DFT results

Q: What does PBEsol give for NiSr2BaS2O2 [P1]?
A: The net magnetization is 0.25 Bohr magnetons per atom.

Q: What does TASK give for GeMoO4 [I4_1md]?
A: The net magnetization is 0.33 Bohr magnetons per atom.